rev-vdW-DF2//r²SCAN+rVV10 predicts that SiCl2 adsorbed on the amorphous SiO2 surface carrying 4.1 OH per square nanometre (not dissociated, surface concentration 0.69E14 cm-2) (remark: the same calculation in r2SCAN+rVV10 missed its lab check; one small patch, and a learned potential made the glass; the surface is metastable, as it has a lower form; at best metastable, as a reacted form is lower in r2SCAN+rVV10) has an E_ads (negative for stable adsorption) of -0.89 eV.